Calculated properties

According to LDA, the (001) surface of ReSTe (F-43m) (15.3 Å film) (remark: doubtful: it includes the strain energy of another functional's geometry) has a surface energy of 0.76 J/m2. According to GGA-PBEsol, the (110) facet of tetragonal ZnRu2Si (P4/mmm) (6.2 Å thick film) has a surface energy of 2.19 J/m2. At the r²SCAN level, the (110) facet of blue gold (In2Au) (4.6 Å thick film) shows a surface energy of 0.64 J/m2. At the r2SCAN+D4 level, the (100) surface of KAuS (Cmcm) (12.5 Å film) shows a surface energy of 0.29 J/m2. According to PET-OMat-S (machine-learned potential), the (11-20) facet of trigonal ordered Sn0.25Si0.75C (P3m1) (8.1 Å thick film) has a surface energy of 1.94 J/m2. According to vdW-DF-cx, the (110) facet of tetragonal BaLi4P2 (I4_1/amd) (6.6 Å thick film) (remark: doubtful: it includes the strain energy of another functional's geometry) has a surface energy of 0.78 J/m2. According to MACE-MPA-0 (machine-learned potential), the (111) facet of cubic In3Lu (Pm-3m) (10.3 Å thick film) has a surface energy of 0.62 J/m2. According to PW91, the (100) facet of tetragonal HfO2 (P4_2/nmc) (10.8 Å thick film) (remark: doubtful: it includes the strain energy of another functional's geometry) has a surface energy of 1.31 J/m2.